Calculated properties

At the PBEsol level, Bi substituting for Si in Mn3Si (space group Fm-3m) (12.5% Bi) (remark: doubtful) shows a density of states within about 0.4 eV of the Fermi energy of 0.911 states/eV per atom, a spin polarisation near the Fermi level of 65.18 %, a M_tot per cell of 9.446 μ_B and a max. atomic spin moment m_s of 2.388 μ_B.
According to r²SCAN+SOC, a neutral missing Ta atom (next to 3 Hf, 4 Si and 8 Ta) in orthorhombic HfTa3Si2 (space group Fmm2) (36-atom cell) has a density of states within about 0.4 eV of the Fermi energy of 0.504 states/eV per atom.
According to PET-MAD-S 1.6 (machine-learned potential), a Cl substitutional on B (6-fold site) in hexagonal Ru2B3 (space group P63/mmc) (1 in 24) has an energy of substitution of 4.81 eV.
At the r2SCAN level, a neutral missing Ag atom (4-fold site) in tetragonal BaAg2CuF8 (space group I-4) (24-atom cell) shows an average outward displacement of the defect's nearest neighbors of 0.074 Å and a maximum host-atom displacement of 0.565 Å.
According to r²SCAN+D3(BJ)-ATM, orthorhombic Ti4Cu5Ag (space group Cmmm) has a calculated band gap of 0.00 eV.
According to TASK, a Ba substitutional on Lu in rhombohedral LiLuC2O6 (space group R-3) (1 in 4) has a M_tot per cell of 0.997 μ_B and a max. atomic spin moment m_s of 0.057 μ_B.
According to PBEsol, a Na substitutional on Sn in rutile tin(IV) oxide (12.5% Na) has a M_tot per cell of 2.966 μ_B and a max. atomic spin moment m_s of 0.508 μ_B.
At the PBEsol level, the (100) face of tetragonal RhCoP (space group P4/nmm) (3.5 Å film) shows an E_vac − E_F of 4.83 eV.